Simulation summary

CoSi2 (Fm-3m), Hf migration by the vacancy mechanism, starting from Hf on Co's site and a vacancy of Co, whose lowest pair has Hf moved to Si's site by DFT (r2SCAN) (remark: a structure wasn't relaxed in its final electronic state) → Bader charge of Hf (in the lowest state) 1.55 e, magnetic moment of Hf (in the lowest state) 0 μB, relaxation volume (in the lowest state) 11.4 Å³, shortest Hf-Co distance (in the lowest state) 2.52 Å, shortest Hf-Si distance (in the lowest state) 2.60 Å
H loss from AlH(CH3)2* to give Al(CH3)2* and H* on the Al-terminated (110) facet of Al3Ta already carrying 8.6 Cl adatoms per nm², 1.4 nm² cell by optB88-vdW//rev-vdW-DF2 (remark: the same calculation in rev-vdW-DF2 missed its lab check on clean surfaces' barriers; the layer has a lower arrangement that the search missed; the surface itself rearranges; counts from the reactant's rearranged layer; may include a further rebuilding of the surface; the barrier may be too low, as DFT didn't follow the whole path; it binds differently on the clean surface) → energy of the transition state less that on the clean surface, both relative to the gas 0.21 eV
Re on Pd's site in amorphous Pd80Si20, mean over sites by DFT (r2SCAN) (remark: not checked against measurements; a learned potential made the glass) → substitution energy (against bulk Re and bulk Pd) 2.00 eV
InGaZnO4 (#10), hydrogen–nitrogen defect pair (H_{i}–N_{O}), with its cations ordered, on the O site with 2 Ga + 2 Zn neighbours at a mean 2.03 Å, net spin 1 μB at charge +3 and 0 μB at charge +2, in a metastable form at charge +2 by hybrid DFT (HSE06) (remark: one charge is never the lowest (negative U); the pair isn't bound at some charges) → transition level above valence band (+3/+2) 0.96 eV, transition level below conduction band (+3/+2) 2.06 eV
germanium (100) surface (2×1) whose dimers each carry one hydrogen atom and one OH group, with all the groups on the same side of the row, N atom (in C4H13N2Si; bonded to 2 C and Si) of the adsorbed product of the step O-H* + SiH(NMe2)3 → O-SiH(NMe2)2* + HNMe2, coverage 0.78 per nm² by r2SCAN ΔSCF on r2SCAN+rVV10 geometries (remark: its lab check passed, but had no case like this; the product may have lower forms) → core-level N 1s binding energy (from the vacuum level of the adsorbate-free surface, calibrated to one measured line) 403.00 eV
pristine tantalum (110) substrate, Cl atom (in BCl2; bonded to B, and to 3 Ta of the surface) of the adsorbed product of the step BCl3 → BCl2* + Cl*, coverage 0.81 per nm² by RPBE ΔSCF on r2SCAN+rVV10 geometries (remark: its lab check passed, but had no case like this; the product may have lower forms) → core-level Cl 2p3/2 binding energy (from the Fermi level, calibrated to one measured line) 200.20 eV
rocksalt MgO, vacancy–nitrogen defect pair (V_{Mg}–N_{O}), charge +1, spin 1, about Cs symmetry, nucleus: O with 6 Mg at 2.09 to 2.18 Å, 2.81 Å from the atom with the most spin, mean of 2 alike by r2SCAN on HSE06 geometries → quadrupole coupling eQVzz/h of ¹⁷O 0.58 MHz, net spin on the atom (in its Voronoi cell) 0.019 electrons
β-Si3N4, interstitial rhodium, charge +2, spin 1/2, about Ci symmetry, nucleus: N with 3 Si at 1.78 to 1.80 Å and 1 Rh at 2.29 Å, 2.29 Å from the atom with the most spin, mean of 2 alike, the higher in isotropic coupling's size of 2 such by hybrid DFT (HSE06) → isotropic ¹⁴N hyperfine coupling a 3.34 MHz, axial ¹⁴N hyperfine coupling b (A∥ = a + 2b) 0.52 MHz, quadrupole coupling eQVzz/h of ¹⁴N 0.67 MHz, field-gradient asymmetry η 0.72, net spin on the atom (in its Voronoi cell) 0.004 electrons, net s spin on the atom (in its PAW sphere) 0.001 electrons
InSb:S (F-43m, N_S = 9.0×10²⁰ cm⁻³, 6.25% of Sb sites), periodic array of neutral dopants, at the undoped r2SCAN+rVV10 lattice, no spin-orbit coupling by LAK on r2SCAN geometries (remark: the same calculation in HSE06 missed its lab check; the mass is rough, as the band is strongly mixed; the sampled k-points may miss some valleys) → optical effective mass of the electrons 0.231 m_e, unscreened plasma energy 2.32 eV
substitutional C at the Si site near the interface between SiO2 and the polar faces of 4H-SiC, 1.3 Å into the amorphous SiO2 from interface 2, the C face, (000-1), of 4H-SiC against SiO2, at a site bonded to 4 O, Fermi level at the VBM of 4H-SiC, against graphite and Si by DFT (r2SCAN) (remark: one site in one model; not checked against measurements) → formation energy (charge +2) 7.27 eV, formation energy (charge +1) 6.72 eV, formation energy (charge 0) 6.57 eV
Ru(0001) covered by a quarter monolayer of hcp-hollow O in a (2×2) structure, band of the antisymmetric Ru-O stretch of O bonded to Al and three Ru (one mode per cell) at the reacting site after the step AlMe3 → AlMe2* + Me*, 1.0 nm² cell by DFT-PBEsol (remark: such values missed their lab check in r2SCAN+rVV10; the product may have lower forms) → harmonic wavenumber 328 cm-1
Si-site vacancy in the interface region of Al2O3 on a 4H-SiC(0001) substrate, 4.0 Å into the 4H-SiC from interface 2, the C face, (000-1), of 4H-SiC against Al2O3, at a site bonded to 4 C by TASK (remark: one site in one model; the defect moves or rebonds away from this site; includes a wider rearrangement of the stack; involves a charge that breaks a bond of the interface's own; not converged with the cell's size; a broken-symmetry spin state; the same calculation in HSE06 missed its lab check) → effective correlation energy U (charge -1) -2.13 eV, effective correlation energy U (charge -2) 2.97 eV
Hf(NMe2)4 adsorbed on GaN(10-10), with one F on each top Ga and one H on each top N, coverage 1.01 per nm², reacted: HfC8H25N4 (with H from the surface, on F) by ωB97M-V//r2SCAN+rVV10 (remark: not checked against measurements; other products may be lower) → reactive adsorption energy from the gas (negative if exothermic) -2.61 eV
amorphous gallium zinc oxide with an atomic Ga:Zn ratio of 5:1, Ga atom (bonded to 5 O at 1.86 to 2.13 Å) (the lower in coupling of 2 such), defect-free, quenched sample 8 by LAK on r2SCAN geometries (remark: such values missed their lab check; a learned potential made the glass) → quadrupole coupling C_Q of ⁷¹Ga -16.5 MHz
diffusion of the interstitial B along the (101)[010] symmetric tilt grain boundary in θ-CuAl2 by RPBE (remark: not checked against measurements; a lower structure of the clean boundary exists) → segregation energy from the same defect in bulk CuAl2 (negative if bound) -0.29 eV
the gas-phase insertion WCl5 + SiHCl → W(SiHCl2)Cl4 by ωB97X-D3(BJ) (remark: the bond is only partly broken in the product) → reaction entropy at 298 K and 1 bar -165.2 J/(mol K), zero-point contribution to the reaction enthalpy 11.9 kJ/mol
α-Al2O3 (#167), zirconium–yttrium defect pair (Zr_{Al}–Y_{Al}), charge -1, spin 1, about C1 symmetry, nucleus: Al with 6 O at 1.74 to 2.04 Å, 3.31 Å from the atom with the most spin by r2SCAN on HSE06 geometries (remark: the isotropic part lacks core polarization) → isotropic ²⁷Al hyperfine coupling a 14.3 MHz, axial ²⁷Al hyperfine coupling b (A∥ = a + 2b) 0.80 MHz
monoclinic HfO2, scandium–indium defect pair (Sc_{Hf}–In_{Hf}), charge -1, spin 1/2, about C1 symmetry, nucleus: Sc with 7 O at 2.09 to 2.26 Å, part of the defect, 2.1 Å from the atom with the most spin by r2SCAN on HSE06 geometries (remark: a lower, rearranged state exists) → net spin on the atom (in its Voronoi cell) -0.014 electrons
hexagonal GeO2, germanium vacancy, net spin 1 μB at charge -1 and 0 μB at charge -2, in a metastable form at charge -1 by HISS (remark: one charge is never the lowest (negative U); such values missed their lab check) → vertical emission energy if radiative (electron capture at charge -1) 0.77 eV, vertical photoionization energy (electron release from charge -2) 5.02 eV, vertical emission energy if radiative (hole capture at charge -2) 1.89 eV, vertical photoionization energy (hole release from charge -1) 6.14 eV
alpha-quartz SiO2, hafnium–fluorine defect pair (Hf_{Si}–F_{O}), charge 0, spin 1/2, about C1 symmetry, nucleus: O with 1 Si at 1.60 Å and 1 Hf at 1.92 Å, 3.55 Å from the atom with the most spin by DD-PBE0 on HSE06 geometries (remark: this charge is never the stable one) → isotropic ¹⁷O hyperfine coupling a -9.29 MHz, axial ¹⁷O hyperfine coupling b (A∥ = a + 2b) -1.55 MHz, quadrupole coupling eQVzz/h of ¹⁷O -3.21 MHz, net spin on the atom (in its Voronoi cell) 0.026 electrons
an extra Pt atom in amorphous WSi2, relaxed from the largest voids, mean over sites by PBEsol on r2SCAN geometries (remark: not checked against measurements; a learned potential made the glass) → solution energy (against bulk Pt) -1.49 eV
bare w-ZnO(10-10), C atom (in C4H10N; bonded to 2 H, N and C; one of 2 alike) of the adsorbed product of the step SiH2(NEt2)2 → SiH2(NEt2)* + NEt2*, coverage 0.75 per nm² by HSE06 ΔSCF on r2SCAN+rVV10 geometries (remark: its lab check passed, but had no case like this; the product may have lower forms) → core-level C 1s binding energy (from the vacuum level of the adsorbate-free surface, calibrated to one measured line) 290.22 eV
hydroxylated monoclinic ZrO2(-111), with 4.5 bridging OH per nm², reaction O-Ti(NMe2)3* + H2O → O-Ti(NMe2)2(OH)* + HNMe2 (co-reactant's ligand exchange; following O-H* + Ti(NMe2)4 → O-Ti(NMe2)3* + HNMe2; the grafted Ti is bonded to two O of the surface), 1.33 nm² cell by HSE06-D3(BJ)//r2SCAN+rVV10 (remark: not checked against measurements) → adsorption energy before reaction (negative if bound) -1.12 eV, reaction energy (from the separated reactants to the separated products) -0.53 eV, reaction energy (from the separated reactants to the separated products, at the best site found) -0.79 eV, reaction energy (from the separated reactants to the adsorbed products, before desorption) -0.30 eV
InSb:Si (F-43m, N_Si = 4.5×10²⁰ cm⁻³, 3.12% of Sb sites), periodic array of neutral dopants, at the undoped r2SCAN+rVV10 lattice, no spin-orbit coupling by DFT (r2SCAN) (remark: not checked against measurements) → number of free holes per dopant 1
gaseous PhOMe, name: anisole by binary-encounter-Bethe (BEB) theory on G0W0 levels//ωB97X-D3(BJ) (remark: not checked against measurements) → total electron-impact ionization cross section at 10 eV 0.400 Å², total electron-impact ionization cross section at 12 eV 1.12 Å², total electron-impact ionization cross section at 15 eV 2.91 Å², total electron-impact ionization cross section at 20 eV 6.70 Å², total electron-impact ionization cross section at 30 eV 12.6 Å², total electron-impact ionization cross section at 50 eV 17.5 Å²
ordered ZnSe0.25S0.75 (#215), interstitial phosphorus, an ordered alloy by DD-RSH-CAM (remark: a lower state may be missing; this method missed its lab check) → transition level above valence band (+3/+1) 0.84 eV, transition level below conduction band (+3/+1) 2.86 eV, transition level above valence band (+1/0) 1.65 eV, transition level below conduction band (+1/0) 2.05 eV, transition level above valence band (0/-1) 2.44 eV, transition level below conduction band (0/-1) 1.27 eV
indium substituting for silicon near the interface of amorphous SiO2 on amorphous InGaZnO4, 2.1 Å into the amorphous SiO2 from interface 2, at a site bonded to 4 O, Fermi level at the VBM of amorphous InGaZnO4, against tetragonal In and Si by HISS (remark: one site in one model; includes a wider rearrangement of the stack; not converged with the cell's size; a hybrid's energy for a metal is a doubtful reference; not checked against measurements) → formation energy (charge +1) 4.09 eV, formation energy (charge 0) 6.12 eV, formation energy (charge -1) 7.39 eV
intergranular diffusion of F along the Σ9 (114)[1-10] symmetric tilt boundary in fcc Rh by DFT-PBEsol (remark: the same calculation in r2SCAN missed its lab check) → migration barrier of the pair of substitutional F and a vacancy on Rh sites (along [1-10]) 1.69 eV, migration barrier of the pair of substitutional F and a vacancy on Rh sites (along [22-1]) 2.06 eV, migration barrier of the interstitial F (along [1-10]) 0.65 eV, migration barrier of the interstitial F (along [22-1]) 1.98 eV
a shorted capacitor of polar (Pca21) Hf0.5Zr0.5O2 (111) between Rh(111) electrodes, 6 cation planes thick, ordered alloy, fcc Rh strained to fit the film, abrupt single-domain model, polarization counted from cubic fluorite, with 1/2 O removed and 1/2 N added for each outermost cation at its top interface, polarized toward the top interface, planes counted from the interface that the polarization points away from by r2SCAN+rVV10 (remark: not checked against measurements) → mean cation Bader charge in cation plane 1 2.59 e, mean cation Bader charge in cation plane 2 2.67 e, mean cation Bader charge in cation plane 3 2.67 e, mean cation Bader charge in cation plane 4 2.67 e, mean cation Bader charge in cation plane 5 2.67 e, mean cation Bader charge in cation plane 6 2.49 e
gaseous PMe2, name: dimethylphosphorus by G0W0@ωB97X-D3(BJ)//ωB97X-D3(BJ) (remark: not checked against measurements) → binding energy of occupied level 1 (counted from the highest, with levels of like energy grouped) 8.3 eV, binding energy of occupied level 2 (counted from the highest, with levels of like energy grouped) 9.6 eV, binding energy of occupied level 3 (counted from the highest, with levels of like energy grouped) 10.1 eV, binding energy of occupied level 4 (counted from the highest, with levels of like energy grouped) 12.0 eV, binding energy of occupied level 5 (counted from the highest, with levels of like energy grouped) 14.2 eV, binding energy of occupied level 6 (counted from the highest, with levels of like energy grouped) 14.4 eV
one F atom on free-standing monolayer 1H-WSe2 with two Se vacancies, one in each face and as close as they can be by rev-vdW-DF2 on r2SCAN+rVV10 geometries (remark: r2SCAN+rVV10 missed the one such barrier measured; bonds of the sheet break open; partly strain, at r2SCAN+rVV10's lattice constant) → energy relative to the free atom (at the transition state for passing through) -1.96 eV, energy relative to ½ F2 (at the transition state for passing through) -0.78 eV, energy relative to an adatom on the pristine sheet (at the transition state for passing through) -0.02 eV
InGaZnO4 (R3m) with Re on 11.1% of the Ga sites (1.4×10²¹ cm⁻³), crystal with Ga and Zn in separate layers, periodic array of neutral dopants, at the undoped r2SCAN lattice, a competing form, site symmetry m by DFT (r2SCAN) (remark: not checked against measurements) → energy relative to the preferred form with site symmetry m 0.10 eV, mean nearest-neighbor distance of Re 2.050 Å, shortest nearest-neighbor distance of Re 1.985 Å, longest nearest-neighbor distance of Re 2.103 Å, displacement of Re from the lattice site 0.19 Å, magnetic moment per dopant 3.93 μB